copper iron selenide CuFeSe2 in P-42m
functional: DFT-r2SCAN
mean spins with what they induce (Fe): 4.14 μB

titanium tantalum boride Ti2Ta3B6 in Cmmm
functional: DFT-r2SCAN
states at the Fermi level per eV per atom of its element (Ti 3d): 0.40
states at the Fermi level per eV per atom of its element (Ta 5d): 0.29
states at the Fermi level per eV per atom of its element (B 2p): 0.041

Pb2CuO2IBr in Cm
functional: r2SCAN+rVV10
electron effective mass: 0.98 m_e

C16H30N4O2S2 in P-1
functional: DFT-HSE06
computed least direct gap: 3.92 eV
computed band gap with spin-orbit coupling: 3.84 eV